When selenium substituting for arsenic (4-fold site) in Ca<sub>2</sub>AgCu<sub>4</sub>As<sub>3</sub> in C222 (1 of 9 replaced) is calculated with optPBE-vdW, the density of states within about 0.4 eV of the Fermi energy is 0.295 states/eV per atom.

When a neutral Bi vacancy in Zr6RuBi2 in P31m (27-atom cell) is calculated with DFT-r2SCAN, the density of states within about 0.4 eV of the Fermi energy is 0.943 states/eV per atom.

We ran DFT (LDA) on a neutral Ga vacancy (site 4 of 6) in Ga6N3P2As in Pm (24-atom cell) and found that its density of states within about 0.4 eV of the Fermi energy is 0.173 states/eV per atom.

When Nb<sub>12</sub>MoAl<sub>3</sub> in Pmmm is calculated with optB86b-vdW, the density of states within about 0.4 eV of the Fermi energy is 1.008 states/eV per atom.

When a neutral germanium-on-nickel antisite (site 1 of 3) in Y<sub>2</sub>Ni<sub>4</sub>Ge<sub>3</sub>Si in P-4m2 (supercell of 30 atoms) is calculated with DFT (LDA), the density of states within about 0.4 eV of the Fermi energy is 0.453 states/eV per atom.

We ran optPBE-vdW on Mn<sub>6</sub>Fe<sub>6</sub>CoNi<sub>2</sub> in Cm (remark: doubtful) and found that its density of states within about 0.4 eV of the Fermi energy is 1.420 states/eV per atom, its spin polarization near the Fermi level is -3.76 % and its largest on-site spin moment is 1.044 Bohr magnetons.

When a (0 0 1)-oriented NbMn<sub>4</sub>P<sub>2</sub> surface in P4<sub>2</sub>/mnm (slab thickness = 5.4 Å) is calculated with HISS, the density of states within about 0.4 eV of the Fermi energy is 0.377 states/eV per atom.

When neutral boron in an interstitial position in MnPd<sub>14</sub>Ag in P4/mmm (supercell of 32 atoms) is calculated with DFT-PBEsol, the density of states within about 0.4 eV of the Fermi energy is 1.188 states/eV per atom, the spin polarization near the Fermi level is 4.72 % and the largest on-site spin moment is 3.938 Bohr magnetons.

We ran DFT-PBEsol on Ni<sub>5</sub>Pt<sub>3</sub>Sn<sub>8</sub> in C2/m and found that its density of states within about 0.4 eV of the Fermi energy is 0.421 states/eV per atom, its frequency of the highest optical mode at Γ in the computed cell is 252.9 1/cm and its mixing energy relative to PtSn and NiSn in the P63/mmc structure is -2.054 meV per atom.

When YPt<sub>4</sub>GaAl<sub>2</sub> in R-3m is calculated with DFT-r2SCAN, the density of states within about 0.4 eV of the Fermi energy is 0.213 states/eV per atom.

When Co substituting for Ru in RuRh2Pd in P4/mmm (1 in 8) is calculated with DFT-r2SCAN, the density of states within about 0.4 eV of the Fermi energy is 1.133 states/eV per atom, the spin polarization near the Fermi level is -1.30 % and the largest on-site spin moment is 2.101 Bohr magnetons.

We ran BEEF-vdW on Pb substituting for Ir in Mo3Ir in Pm-3n (1 in 8) and found that its density of states within about 0.4 eV of the Fermi energy is 1.078 states/eV per atom.